First-principles data

P<sub>S</sub> (site 2 of 2) in Zr<sub>3</sub>S<sub>2</sub>Se<sub>4</sub> [P3m1, No. 156] (12.5% P substitution) was studied in r2SCAN+D3(BJ) (remark: doubtful), where its total spin magnetic moment of the cell equals 0.333 μ_B and its largest on-site spin moment equals 0.065 μ_B.

Mn<sub>Cr</sub> in RbCdCrCl<sub>6</sub> [P312, No. 149] (1 out of 6) was studied in r2SCAN, where its total spin magnetic moment of the cell equals 19 μ_B and its largest on-site spin moment equals 3.770 μ_B.

Within LDA, Sb<sub>Sn</sub> in K<sub>2</sub>SrSnBr<sub>6</sub> [R3, No. 146] (1 out of 4) is found to have a total spin magnetic moment of the cell of 1 μ_B and a largest on-site spin moment of 0.679 μ_B.

Cl<sub>O</sub> (3-fold site) in Na<sub>2</sub>CoSnO<sub>4</sub> [P2/m, No. 10] (1 out of 16) was studied in r2SCAN, where its total spin magnetic moment of the cell equals 11.06 μ_B and its largest on-site spin moment equals 2.574 μ_B.

Within r2SCAN, v<sub>H</sub> (q = 0) in K<sub>2</sub>NaRhH<sub>6</sub> [P-3m1, No. 164] (30 atoms/cell) is found to have a total spin magnetic moment of the cell of 1 μ_B and a largest on-site spin moment of 0.193 μ_B.

Na<sub>Al</sub> (1-fold site) in rhombohedral Al<sub>4</sub>C<sub>3</sub> [R-3m, No. 166] (6.25% Na substitution) was studied in PBEsol+D3(BJ)+SOC (remark: doubtful: the moment doesn't fit the electron count, so bands are partly filled on this k-mesh), where its total spin magnetic moment of the cell equals 1.147 μ_B, its largest on-site spin moment equals 0.271 μ_B and its maximum absolute local orbital moment equals 0.000 μ_B.

B substituting for Si in orthorhombic MgSiN2 [Pna21] (1 in 8) was studied in PBEsol, where its total spin magnetic moment of the cell equals 0.997 μ_B and its largest on-site spin moment equals 0.147 μ_B.

Within AM05, Ga<sub>Sb</sub> (q = 0) in Ga<sub>3</sub>AlP<sub>2</sub>Sb<sub>2</sub> [C2, No. 5] (32 atoms/cell) (remark: doubtful) is found to have a total spin magnetic moment of the cell of 0.275 μ_B and a largest on-site spin moment of 0.042 μ_B.